Computed values

crystal & symmetry & theory & remark & computed onset above band gap [eV] & onset of direct absorption at 10 per μm [eV] & direct absorption at 589 nm [per μm] & efficiency of an ideal solar cell 0.5 μm thick by direct absorption [%] \\
\hline
Tl$_{3}$TbBi$_{2}$Se$_{6}$ & C2/m & r2SCAN+rVV10 shifted to the HSE06 gap & 4f levels left out & 0.67 & 2.21 & 7.7 & 14.7 \\
Na2AcNpO6 & P21/c & r2SCAN shifted to the HSE06 gap+SOC & - & 0.13 & 4.13 & 0.00 & 7.1 \\
NaSr$_{2}$GaP$_{3}$ & C2/m & r2SCAN shifted to the HSE06 gap & - & 1.03 & 2.58 & 2.5 & 13.3 \\
Na$_{2}$BaSi$_{4}$ & Ima2 & r2SCAN shifted to the HSE06 gap & - & 0.31 & 2.03 & 12 & 22.8 \\
DyYN$_{2}$ & P4/mmm & r2SCAN shifted to the HSE06 gap & 4f levels left out & 0.34 & 1.47 & 20 & 23.6 \\
AgScSnS$_{4}$ & Imma & r2SCAN shifted to the HSE06 gap & - & 0.12 & 2.63 & 4.4 & 26.3 \\
V$_{2}$O$_{3}$ & Pbca & r2SCAN+U shifted to the HSE06 gap & - & 0.04 & 2.43 & 0.00 & 18.2 \\
C12H12CoS & C2 & r2SCAN+rVV10 shifted to the HSE06 gap & - & 0.08 & 2.26 & 0.00 & 14.6 \\